DFT results

BaIn₂Se₃Te (space group #5), under biaxial strain of -3% in the (100) plane, other dimensions fixed by HSE06 -> calculated smallest direct gap 2.560 eV
As₄GeMg₂Sn (space group #82) by r2SCAN (remark: without LO-TO splitting) -> highest zone-center phonon frequency 298 cm⁻¹
CsFH (space group #12), pressure: 4.5 GPa by DD-RSH-CAM -> calculated smallest direct gap 10.46 eV
AgCuSe₄SiZn (space group #82) by LDA (remark: doubtful: the gap is so narrow that the bands may be inverted) -> hole mass (harmonic mean over directions) 0.135 m_e
Ag₂In₂Se₃Te (space group #5) by PBEsol -> shear modulus (Hill average) 14.23 GPa, Young's modulus (Hill average) 39.06 GPa, Poisson's ratio (Hill average) 0.372, longitudinal speed of sound in a polycrystal 3.452 km/s, transverse speed of sound in a polycrystal 1.557 km/s, elastic Debye temperature 170.9 K
Se₂Sr₃Te (space group #164) by N12 -> formation energy -1.74 eV per atom
theta-Al₂O₃, uniaxial strain ε = -1% along [010] by rigid-ion Morse (force field) -> energy relative to the unstrained cell 0.877 meV/atom, uniaxial stress, positive in tension -3.202 GPa
rhombohedral In₂S₄Zn (space group #160) by HSE06+D3 -> lattice constant a 3.880 Å, lattice constant c 36.81 Å, density 4.393 g/cm³, mean distance to the nearest neighbour 2.431 Å, shortest distance from Zn to its first shell of neighbours 2.295 Å, longest distance from Zn to its first shell of neighbours 2.626 Å [expt.: a = 3.873, c = 37.067 Å (polytype IIIa), density = 4.38 g/cm³ ((III)a layered polytype)]
As4Te3SeCl4 (space group P1) by PET-OMat-S+D3(BJ) (machine-learned potential) -> bulk modulus 23 GPa
MoS₄V (space group #6), with the lattice vectors of ZrMoS₄ by r2SCAN+D3(BJ) -> mean distance to the nearest neighbour 2.414 Å, mean distance from the V site to its 6 nearest neighbours 2.407 Å
S₄Se₂Ti₃ (space group #156) by HSE06+D3(BJ) -> calculated band gap 0.00 eV
In₂NiZr₆ (space group #189) by HSE06 -> bulk modulus 111 GPa